Within r2SCAN+rVV10, the (010) surface of Ga2V2O7 [C2/m] (8.5 Å film) is found to have a magnetic moment per atom of 0.2 Bohr magnetons per atom. Mn₂SeSO₈ [Amm2] was studied in r²SCAN, where its magnetic moment per atom equals 0.8 Bohr magnetons per atom. A film with its surfaces parallel to the (0001) planes of Ba₂NiF₆ (roughly 9 angstroms thick, using the ordered phase's crystallographic axes, outermost barium atoms replaced by strontium) was studied in r²SCAN, where its magnetic moment per atom equals 0.2 Bohr magnetons per atom. Within PBEsol, the (11-20) surface of Cr2ZnC [R-3m] (4.2 Å film) is found to have a magnetic moment per atom of 0.5 Bohr magnetons per atom. Within HSE06, a Cs₂LiFeCl₆(110) slab [Fm-3m] (7.1 Å thick layer) (remark: not the ground state) is found to have a magnetic moment per atom of 0.5 Bohr magnetons per atom. a USiS(100) slab [P4/nmm] (3.7 Å thick layer) was studied in PBEsol, where its magnetic moment per atom equals 0.8 Bohr magnetons per atom. Within HSEsol, a film with its surfaces parallel to the (110) planes of PdNi₄ (≈8-Å-thick layer, film plane {210} in the underlying cubic frame, outermost Ni exchanged for Fe) is found to have a magnetic moment per atom of 1.3 Bohr magnetons per atom. a BaSr₂FeO₅(010) slab [Immm] (8.8 Å thick layer) was studied in r²SCAN (remark: doubtful), where its magnetic moment per atom equals 0.4 Bohr magnetons per atom.